When Cs3KPu2Br9 (No. 2) is calculated with r²SCAN+U, the net magnetic moment is 0.00 μB/atom. We ran DFT (r2SCAN) on Sc2CoPd (P4/mmm) and found that its net magnetic moment is 0.18 μB/atom. When CoPt12Cu3 (No. 123) is calculated with DFT (r2SCAN), the net magnetic moment is 0.00 μB/atom. When BaSrFe4O8 (Cmc21) is calculated with r²SCAN+U, the net magnetic moment is 0.00 μB/atom. We ran DFT (r2SCAN) on HfMo3Mn8 (No. 156) and found that its net magnetic moment is 0.00 μB/atom. When NiCo2O6 (No. 64) is calculated with r²SCAN+U+rVV10, the net magnetic moment is 0.00 μB/atom. We ran DFT (r2SCAN) on YNiRh4Ga2 (No. 123) and found that its net magnetic moment is 0.00 μB/atom. We ran DFT (r2SCAN) on Na3Np3PuS8 (R-3m) and found that its net magnetic moment is 1.07 μB/atom. We ran r²SCAN+U+rVV10 on FrTiBr3 (No. 12) and found that its net magnetic moment is 0.00 μB/atom. We ran DFT (r2SCAN) on Ni2Pd4Cu (No. 1) and found that its net magnetic moment is 0.40 μB/atom. We ran r²SCAN+rVV10 on Hg2NbBr5 (No. 107) and found that its net magnetic moment is 0.00 μB/atom. We ran r²SCAN+U on RbVF4 (No. 65) and found that its net magnetic moment is 0.00 μB/atom.